The nickel interstitial in monoclinic hafnium oxide (most stable configuration on the diffusion path) was studied in r²SCAN (remark: not checked against measurements), where its relaxation volume (charge 0) equals 5.3 Å³. O substituting for Al in an off-center position in ZrAl (Cmcm) was studied in r²SCAN (remark: may depend on the cell's size), where its relaxation volume (192-site supercell) equals -7.2 Å³, its distance from the defect atom to the nearest Zr atom equals 2.08 Å and its displacement of the O defect atom from the center of its site equals 1.12 Å. Within r²SCAN, W on Ga's site in InGaZnO4 (P2/m) (with its cations ordered, in its lowest form at each charge) (remark: not checked against measurements) is found to have a relaxation volume (charge +2, Fermi level at the valence band top) of 11.8 Å³ and a relaxation volume (charge +2, Fermi level at the conduction band bottom) of 18.1 Å³. An aluminum antisite on the iridium site in Al3Ir (P63/mmc) was studied in r²SCAN (remark: the lattice has imaginary phonons in one or more functionals), where its relaxation volume (192-site supercell) equals 5.2 Å³ and its distance from the defect atom to the nearest Al atom equals 2.49 Å. A complex of gallium on a lattice site and the lithium interstitial in diamond cubic silicon (lowest-energy configuration for each charge state) was studied in r²SCAN, where its relaxation volume (charge 0) equals 8.5 Å³, its slope of the formation energy with tensile biaxial strain in the (001) plane (charge 0) equals -65 meV/%, its slope of the formation energy with tensile strain under uniaxial stress along [110] (charge 0, minimum over orientations) equals -33 meV/% and its slope of the formation energy with tensile strain under uniaxial stress along [110] (charge 0, maximum over orientations) equals -28 meV/%. Within r²SCAN, a phosphorus atom occupying a copper lattice site in CuAl2 (copper dialuminide) (I4/mcm) is found to have a relaxation volume (192-site supercell) of 4.3 Å³ and a distance from the defect atom to the nearest Cu atom of 2.37 Å. The copper interstitial in theta-alumina (most stable configuration on the diffusion path) was studied in HSE06 (remark: not checked against measurements), where its relaxation volume (charge +1, Fermi level at the valence band top) equals 11.9 Å³ and its relaxation volume (charge +1, Fermi level at the conduction band bottom) equals 19.2 Å³. Interstitial Zn in 3C-SiC (F-43m) (in the lowest form on its migration path) was studied in r²SCAN (remark: not checked against measurements), where its relaxation volume (charge +2, Fermi level at the valence band top) equals 12.4 Å³ and its relaxation volume (charge +2, Fermi level at the conduction band bottom) equals 11.5 Å³. Hf on Ga's site in wurtzite GaN (P63mc) (in its lowest form at each charge) was studied in DD-r2SCAN (remark: not checked against measurements), where its relaxation volume (charge +1, Fermi level at the valence band top) equals 7.3 Å³, its relaxation volume (charge +1, Fermi level at the conduction band bottom) equals 13.3 Å³, its slope of the formation energy with tensile biaxial strain in the (001) plane (charge +1, Fermi level at the valence band top) equals -208 meV/% and its slope of the formation energy with tensile strain under uniaxial stress along [100] (charge +1, Fermi level at the valence band top) equals -70 meV/%. A calcium atom occupying a zirconium lattice site in monoclinic zirconia (lowest-energy configuration for each charge state) was studied in HSE06 (remark: a doubtful state; not checked against measurements), where its relaxation volume (charge 0) equals 4.9 Å³, its slope of the formation energy with tensile biaxial strain in the (001) plane (charge 0) equals -132 meV/% and its slope of the formation energy with tensile strain under uniaxial stress along [100] (charge 0) equals -39 meV/%. Palladium on a lattice site in hcp cobalt was studied in RPBE (remark: this method missed its lab check), where its relaxation volume equals 5.5 Å³, its slope of the formation energy with tensile biaxial strain in the (001) plane equals -105 meV/% and its slope of the formation energy with tensile strain under uniaxial stress along [100] equals -30 meV/%. Within HSE06, a complex of a carbon atom occupying a silicon lattice site and interstitial oxygen in α-quartz silica (P3221) (lowest-energy configuration for each charge state) (remark: not checked against measurements) is found to have a relaxation volume (charge 0) of -9.7 Å³, a slope of the formation energy with tensile biaxial strain in the (001) plane (charge 0) of 53 meV/%, a slope of the formation energy with tensile strain under uniaxial stress along [100] (charge 0, minimum over orientations) of -13 meV/% and a slope of the formation energy with tensile strain under uniaxial stress along [100] (charge 0, maximum over orientations) of 63 meV/%. Aluminum replacing indium at the intrinsic stacking fault on the (111) plane in InAs (indium arsenide) (F-43m) (charge state 0) was studied in r2SCAN (VASP), where its relaxation volume (far from the fault) equals -14.0 Å³. A manganese atom occupying a gallium lattice site in β-gallium oxide (lowest-energy configuration for each charge state) was studied in HSE06 (remark: not checked against measurements), where its relaxation volume (charge -1, Fermi level at the valence band top) equals 7.2 Å³ and its relaxation volume (charge -1, Fermi level at the conduction band bottom) equals -0.2 Å³. Cobalt on a lattice site in fcc copper was studied in r²SCAN (remark: the same calculation in PBEsol missed its lab check), where its relaxation volume equals 0.5 Å³, its slope of the formation energy with tensile biaxial strain in the (111) plane equals -7 meV/% and its slope of the formation energy with tensile strain under uniaxial stress along [100] equals -1 meV/%. Within r²SCAN, a complex of a titanium atom occupying an indium lattice site and interstitial oxygen in bixbyite indium oxide (lowest-energy configuration for each charge state) (remark: not checked against measurements) is found to have a relaxation volume (charge +2, Fermi level at the valence band top) of 3.0 Å³ and a relaxation volume (charge +2, Fermi level at the conduction band bottom) of 13.8 Å³. The bromine interstitial in cubic diamond (carbon) (most stable configuration on the diffusion path) was studied in HSE06 (remark: the same calculation in r2SCAN missed its lab check), where its relaxation volume (charge +1, Fermi level at the valence band top) equals 22.4 Å³ and its relaxation volume (charge +1, Fermi level at the conduction band bottom) equals 23.3 Å³. Within PBEsol, chromium on a lattice site in α-titanium (remark: this method missed its lab check) is found to have a relaxation volume of -4.5 Å³, a slope of the formation energy with tensile biaxial strain in the (001) plane of 25 meV/% and a slope of the formation energy with tensile strain under uniaxial stress along [100] of 7 meV/%. Within RPBE, the zinc–vacancy pair in bcc tungsten (most stable configuration on the diffusion path) (remark: the same calculation in PBEsol missed its lab check) is found to have a relaxation volume of -6.6 Å³. The hydrogen interstitial in Nb (niobium) (Im-3m) (H at its preferred site, with 4 Nb in its coordination shell) was studied in r²SCAN (remark: rough, from a coarse k-mesh), where its relaxation volume equals 3.1 Å³. Within HSE06, a fluorine atom occupying an oxygen lattice site in cubic yttrium oxide (Ia-3) (lowest-energy configuration for each charge state) (remark: not checked against measurements) is found to have a relaxation volume (charge +1, Fermi level at the valence band top) of 1.1 Å³, a relaxation volume (charge +1, Fermi level at the conduction band bottom) of 5.8 Å³, a slope of the formation energy with tensile biaxial strain in the (001) plane (charge +1, Fermi level at the valence band top, minimum over orientations) of -15 meV/%, a slope of the formation energy with tensile biaxial strain in the (001) plane (charge +1, Fermi level at the valence band top, maximum over orientations) of -2 meV/%, a slope of the formation energy with tensile strain under uniaxial stress along [110] (charge +1, Fermi level at the valence band top, minimum over orientations) of -8 meV/% and a slope of the formation energy with tensile strain under uniaxial stress along [110] (charge +1, Fermi level at the valence band top, maximum over orientations) of 6 meV/%. Within PBEsol, the chlorine interstitial in PtSi (platinum silicide) (Pnma) (remark: the crystal distorts easily, so it may depend on the cell; a host atom left its site as it relaxed) is found to have a relaxation volume (192-site supercell) of 26.8 Å³, a distance from the defect atom to the nearest Si atom of 2.11 Å and a Bader charge of the Cl defect atom of -0.65 e. A gallium atom occupying a tin lattice site in tetragonal rutile tin dioxide (lowest-energy configuration for each charge state) was studied in HSEsol (remark: not checked against measurements), where its relaxation volume (charge -1, Fermi level at the valence band top) equals -4.0 Å³, its relaxation volume (charge -1, Fermi level at the conduction band bottom) equals -12.5 Å³, its slope of the formation energy with tensile biaxial strain in the (001) plane (charge -1, Fermi level at the valence band top) equals 38 meV/% and its slope of the formation energy with tensile strain under uniaxial stress along [100] (charge -1, Fermi level at the valence band top) equals 8 meV/%. Within DD-r2SCAN, B on Ga's site next to a vacancy of As in zinc-blende GaAs (F-43m) (in its lowest form at each charge) is found to have a relaxation volume (charge +1, Fermi level at the valence band top) of -23.2 Å³, a relaxation volume (charge +1, Fermi level at the conduction band bottom) of -5.0 Å³, a slope of the formation energy with tensile biaxial strain in the (001) plane (charge +1, Fermi level at the valence band top, minimum over orientations) of 97 meV/%, a slope of the formation energy with tensile biaxial strain in the (001) plane (charge +1, Fermi level at the valence band top, maximum over orientations) of 180 meV/%, a slope of the formation energy with tensile strain under uniaxial stress along [110] (charge +1, Fermi level at the valence band top, minimum over orientations) of 6 meV/% and a slope of the formation energy with tensile strain under uniaxial stress along [110] (charge +1, Fermi level at the valence band top, maximum over orientations) of 171 meV/%. Within r²SCAN, Ta on Al's site in wurtzite AlN (P63mc) (in its lowest form at each charge) (remark: not checked against measurements) is found to have a relaxation volume (charge +1, Fermi level at the valence band top) of 6.5 Å³, a relaxation volume (charge +1, Fermi level at the conduction band bottom) of 13.2 Å³, a slope of the formation energy with tensile biaxial strain in the (001) plane (charge +1, Fermi level at the valence band top) of -103 meV/%, a slope of the formation energy with tensile strain under uniaxial stress along [100] (charge +1, Fermi level at the valence band top, minimum over orientations) of -57 meV/% and a slope of the formation energy with tensile strain under uniaxial stress along [100] (charge +1, Fermi level at the valence band top, maximum over orientations) of -27 meV/%. Within r²SCAN, the fluorine interstitial in Mo3Si (trimolybdenum silicide) (Pm-3n) (lowest-energy site, F coordinated by 1 Si and 3 Mo) (remark: rough, from a coarse k-mesh) is found to have a relaxation volume of 11.5 Å³. B on Si's site in α-MoSi2 (I4/mmm) was studied in RPBE (remark: not checked against measurements), where its relaxation volume equals -6.0 Å³, its slope of the formation energy with tensile biaxial strain in the (001) plane equals 164 meV/% and its slope of the formation energy with tensile strain under uniaxial stress along [100] equals 62 meV/%. Within PBEsol, the nitrogen interstitial in Rh (rhodium) (Fm-3m) (most stable configuration on the diffusion path) (remark: this method missed its lab check) is found to have a relaxation volume of 8.2 Å³. A complex of a tungsten atom occupying a hafnium lattice site and interstitial oxygen in HfZrO4 (HZO) (Pc) (atomically ordered alloy, global-minimum geometry for each charge state q) was studied in DD-r2SCAN (remark: not checked against measurements), where its relaxation volume (charge -1, Fermi level at the valence band top) equals 4.8 Å³ and its relaxation volume (charge -1, Fermi level at the conduction band bottom) equals 2.6 Å³. Within r²SCAN, a hafnium antisite on the silicon site in Hf2Si (dihafnium silicide) (I4/mcm) is found to have a relaxation volume (192-site supercell) of 11.6 Å³ and a distance from the defect atom to the nearest Si atom of 2.66 Å. Within r²SCAN, a complex of a boron atom occupying a silicon lattice site and a carbon atom occupying a silicon lattice site in β-silicon nitride (P63/m) (lowest-energy configuration for each charge state) (remark: the pair may not be bound; not checked against measurements) is found to have a relaxation volume (charge -1, Fermi level at the valence band top) of -17.6 Å³, a relaxation volume (charge -1, Fermi level at the conduction band bottom) of -19.9 Å³, a slope of the formation energy with tensile biaxial strain in the (001) plane (charge -1, Fermi level at the valence band top) of 450 meV/%, a slope of the formation energy with tensile strain under uniaxial stress along [100] (charge -1, Fermi level at the valence band top, minimum over orientations) of 120 meV/% and a slope of the formation energy with tensile strain under uniaxial stress along [100] (charge -1, Fermi level at the valence band top, maximum over orientations) of 144 meV/%. Within PBEsol, Sc on Ni's site in B2 NiAl (Pm-3m) (remark: not checked against measurements) is found to have a relaxation volume of 13.6 Å³, a slope of the formation energy with tensile biaxial strain in the (001) plane of -102 meV/% and a slope of the formation energy with tensile strain under uniaxial stress along [100] of -31 meV/%.